Simulation summary

crystal & theory & shortest interatomic distance to Mo at the top of the lowest hopping barrier [Å] & perpendicular height at the transition state for the most favourable hop, referenced to the clean surface's highest atom [Å] & net Bader charge at the saddle point of the lowest-energy hopping path [e] & Hirshfeld spin moment (absolute value) of the diffusing adatom at the top of the lowest hopping barrier [Bohr magnetons] \\
\hline
Rh_1 on Mo(110) & r2SCAN+rVV10 & 2.38 & 1.87 & -0.61 & 0.00 \\